DFT results

Cs3CrF6 (Fm-3m)
functional: LDA+U
maximum site-projected spin moment: 2.859 Bohr magnetons